First-principles data

* L12 Pd3Sn [Pm-3m], (111) surface, 9.3 Å film: hybrid DFT (HSE06) work function 4.81 eV
* 2H-CoAgO₂ [P6₃/mmc], neutral Co vacancy (V_Co), 32 atoms/cell: r2SCAN+rVV10 net spin moment of the cell 3 μB, largest spin moment on one atom 0.625 μB
* trigonal NiLiOS(112̄0) surface [P3m1], t_film = 6.0 Å: DFT (PBEsol) surface energy 0.51 J/m2
* thortveitite-type Sc₂Si₂O₇(110) surface, t_film = 15.2 Å: DFT (LDA) ionization potential 7.56 eV
* monoclinic InBi₂SbTe₆ [Cm]: rSCAN (remark: doubtful: it includes the strain energy of another functional's geometry) formation energy -0.23 eV/atom
* tetragonal ordered Mg₀.₅Zn₀.₅O [P4/mmm]: PET-OMat-S (machine-learned potential) volume 9.9 Å³/atom
* monoclinic ordered CdSe₀.₂₅S₀.₂₅Te₀.₅ [Pm]: PBEsol+D3 (remark: doubtful: it includes the strain energy of another functional's geometry) energy of mixing from Cd2SeTe and Cd2STe in the P3m1 structure -0.488 meV/atom
* tetragonal TiGeSb(100) surface [P4/nmm], t_film = 3.7 Å: DFT (PBEsol) density of states within about 0.2 eV of the Fermi level 0.866 states/eV per atom
* rhombohedral AlB₃P₂As₂(112̄0) surface [R3m], t_film = 6.8 Å: PBE+D3(BJ) electron affinity 4.52 eV
* rutile SnO₂(110) surface, t_film = 13.5 Å: HSE06@PBE electron affinity 6.56 eV [measured: SnO2 (P42/mnm): electron affinity = 4.3 eV]
* BaGeO3 [P212121], (001) surface, 6.4 Å film: DFT (r2SCAN) surface energy 0.42 J/m2
* orthorhombic NbTa₂Si₆ [C222]: PET-OMat-S (machine-learned potential) formation energy -0.49 eV/atom
* orthorhombic ordered GaP₀.₄As₀.₆ [Imm2]: DFT (PBE) electron effective mass 0.07 m_e
* Al5P3As2 [Cm], neutral As vacancy (site 2 of 2), 30-atom cell, from the pure elements: AM05 (remark: doubtful: it includes the strain energy of another functional's geometry) formation energy 3.58 eV
* 4H hexagonal Ag(0001) surface, t_film = 16.5 Å: SevenNet-0 (machine-learned potential) surface energy 0.73 J/m2 [measured: Ag (Fm-3m): mean surface energy = 1.13 J/m² (solid-vapor)]
* rhombohedral NbSSe [R3m]: PBE+D3(BJ) volume 19.7 Å³/atom
* tetragonal Ni₂B(101) surface [I4/mcm], t_film = 4.8 Å: DFT (PBEsol) work function 5.07 eV
* PbSi2C3 [Imm2], (100) surface, 9.8 Å film: PW91 calculated smallest direct gap 0.520 eV
* hexagonal HfN [P6₃/mmc]: DFT (PBE) lattice constant a 3.155 Å, lattice constant c 5.448 Å, density 13.61 g/cm³, mean distance to the nearest neighbour 2.275 Å, shortest distance between two atoms 2.275 Å [measured: HfN (cubic, Fm-3m): density = 13.94 g/cm³ (theoretical density)]
* monoclinic ordered AlP₀.₅As₀.₂₅Sb₀.₂₅ [Cm]: HSE06@PBE calculated smallest direct gap 1.525 eV
* monoclinic ordered Ga₀.₇₅Al₀.₂₅As [Cm], Cd-for-Al substitution (Cd_Al) (site 1 of 2), 1 out of 4: DFT (PBE) (remark: doubtful: it includes the strain energy of another functional's geometry) substitution energy 1.35 eV
* ZnCdBi4O12 [Pm]: DFT (PBE) energy of mixing from ZnBi2O6 and CdBi2O6 in the Pmn21 structure 5.965 meV/atom
* trigonal ordered Ga₀.₅Al₀.₅N [P3m1], neutral Ga self-interstitial (Gaᵢ), 36-atom cell, chemical potentials of the pure elements: AM05 (remark: doubtful: it includes the strain energy of another functional's geometry) formation energy 8.51 eV
* hexagonal TaSeTe [P6̄m2]: rev-vdW-DF2 (remark: doubtful) density of states within about 0.4 eV of the Fermi level 0.780 states/eV per atom